Calculated properties

Sr2AsI (R-3m) by r2SCAN meta-GGA => crystal density 4.33 g/cm³, crystal binding energy relative to isolated atoms 3.63 eV/atom
Br1 I1 N2 O6 (P1) by r²SCAN+D4 => crystal density 3.10 g/cm³, energy relative to competing phases 49 meV per atom
Ca1 Ge2 Ru2 (I4/mmm) by DFT (PBE) => crystal density 6.98 g/cm³, energy relative to competing phases -123 meV per atom, crystal binding energy relative to isolated atoms 5.07 eV/atom, N(E_F) 0.46 per eV per atom
Ru2 Si2 Th1 (P4/nmm) by r2SCAN meta-GGA => crystal density 9.45 g/cm³, energy relative to competing phases 139 meV per atom, crystal binding energy relative to isolated atoms 6.43 eV/atom, N(E_F) 0.66 per eV per atom
Pd1 Sn1 Zr1 (F-43m) by DFT (PBEsol) => crystal density 8.37 g/cm³; vs experiment: density = 8.32 g/cm³ (AgAsMg type, powder, X-ray density)
La3SnSe3 (P4/nmm) by r²SCAN+rVV10 => crystal density 6.44 g/cm³, energy relative to competing phases -7 meV per atom
CsCl-type CaTl (Pm-3m) by DFT (PBE) => crystal density 6.84 g/cm³, energy relative to competing phases -98 meV per atom, crystal binding energy relative to isolated atoms 2.40 eV/atom, N(E_F) 0.51 per eV per atom
Heusler ScPd2Al (Fm-3m) by r2SCAN meta-GGA => crystal density 7.41 g/cm³, energy relative to competing phases -34 meV per atom, N(E_F) 0.46 per eV per atom
La2CuSbS5 (Ima2) by r2SCAN meta-GGA => crystal density 5.31 g/cm³, energy relative to competing phases 2 meV per atom, crystal binding energy relative to isolated atoms 4.77 eV/atom
Bi1 Co13 La6 (I4/mcm) by r2SCAN meta-GGA => crystal density 7.84 g/cm³, energy relative to competing phases 18 meV per atom, crystal binding energy relative to isolated atoms 4.52 eV/atom, N(E_F) 0.70 per eV per atom
Ag2 Ba1 Se4 Zr1 (I222) by r2SCAN meta-GGA => crystal density 5.53 g/cm³, energy relative to competing phases 62 meV per atom, crystal binding energy relative to isolated atoms 4.15 eV/atom
Sr2NiH4 (P-3m1) by r2SCAN meta-GGA => crystal density 3.97 g/cm³, energy relative to competing phases 108 meV per atom, crystal binding energy relative to isolated atoms 2.97 eV/atom
I4 Pd2 Rb1 (Pmmm) by r²SCAN+rVV10 => crystal density 4.72 g/cm³, energy relative to competing phases 149 meV per atom, crystal binding energy relative to isolated atoms 2.73 eV/atom, N(E_F) 0.33 per eV per atom
Li1 Mg1 O2 Rb1 (C2/m) by r2SCAN meta-GGA => crystal density 3.56 g/cm³, energy relative to competing phases 3 meV per atom, crystal binding energy relative to isolated atoms 4.04 eV/atom
Bi1 Cl2 S2 Sb1 (Pmc21) by r²SCAN+D4 => crystal density 5.00 g/cm³, energy relative to competing phases 30 meV per atom
Co1 Lu2 Mn1 O6 (P21/c) by r²SCAN+U => crystal density 8.72 g/cm³, energy relative to competing phases -4 meV per atom
ZrCoNiAl (F-43m) by r2SCAN meta-GGA => crystal density 6.89 g/cm³, crystal binding energy relative to isolated atoms 5.24 eV/atom, N(E_F) 0.18 per eV per atom
zircon-type ThGeO4 by r²SCAN+rVV10 => crystal density 7.14 g/cm³, crystal binding energy relative to isolated atoms 6.71 eV/atom; vs experiment: density = 7.08 g/cm³ (zircon (β), directly measured density)
CsCl-type ZrPd by r2SCAN meta-GGA => crystal density 8.82 g/cm³, crystal binding energy relative to isolated atoms 5.47 eV/atom, N(E_F) 1.08 per eV per atom
Ca1 In1 N1 Sr1 (Cmcm) by r2SCAN meta-GGA => crystal density 4.37 g/cm³, energy relative to competing phases 5 meV per atom, crystal binding energy relative to isolated atoms 3.53 eV/atom, N(E_F) 0.281 per eV per atom
RuSe2 (Pa-3) by r2SCAN meta-GGA => crystal density 8.08 g/cm³, crystal binding energy relative to isolated atoms 4.31 eV/atom; vs experiment: density = 8.25 g/cm³ (pyrite), cohesive energy = 4.59 eV per atom (heats of formation)
N2 Th1 (C2/c) by r2SCAN meta-GGA => crystal density 10.57 g/cm³, energy relative to competing phases 160 meV per atom, crystal binding energy relative to isolated atoms 6.45 eV/atom
Nb1 Ti2 Zr1 (Pmmn) by DFT (PBE) => crystal density 6.13 g/cm³, energy relative to competing phases 68 meV per atom, crystal binding energy relative to isolated atoms 5.87 eV/atom, N(E_F) 1.16 per eV per atom
Fe1 Mo1 O7 V1 (P-1) by r²SCAN+U => crystal density 2.86 g/cm³, energy relative to competing phases 35 meV per atom
O15 P8 (R3) by r²SCAN+D4 => crystal density 2.45 g/cm³, energy relative to competing phases 120 meV per atom
zeta-V4C3 by r2SCAN meta-GGA => crystal density 5.85 g/cm³, energy relative to competing phases 58 meV per atom, crystal binding energy relative to isolated atoms 6.51 eV/atom, N(E_F) 0.42 per eV per atom
B1 F5 H1 Na1 (P-1) by r2SCAN meta-GGA => crystal density 2.52 g/cm³, energy relative to competing phases 6 meV per atom, crystal binding energy relative to isolated atoms 4.54 eV/atom
K1 S2 Sb1 (R-3m) by r²SCAN+rVV10 => crystal density 3.64 g/cm³, energy relative to competing phases 64 meV per atom, crystal binding energy relative to isolated atoms 3.27 eV/atom; vs experiment: K1 S2 Sb1 (monoclinic, C2/c): density = 3.26 g/cm³ (X-ray density)
KLi4ScS4 (R3m) by r2SCAN meta-GGA => crystal density 2.05 g/cm³, energy relative to competing phases 118 meV per atom, crystal binding energy relative to isolated atoms 3.90 eV/atom
Ba3 Nb4 O12 (P4/mmm) by r2SCAN meta-GGA => crystal density 6.10 g/cm³, energy relative to competing phases 5 meV per atom, crystal binding energy relative to isolated atoms 6.58 eV/atom
KIO3 (R3c) by r2SCAN meta-GGA => crystal density 4.00 g/cm³, energy relative to competing phases -93 meV per atom, crystal binding energy relative to isolated atoms 3.12 eV/atom; vs experiment: KIO3 (triclinic, P1): density = 3.89 g/cm³
Ni4 Sc1 Y1 (F-43m) by r2SCAN meta-GGA => crystal density 7.17 g/cm³, crystal binding energy relative to isolated atoms 4.88 eV/atom, N(E_F) 0.50 per eV per atom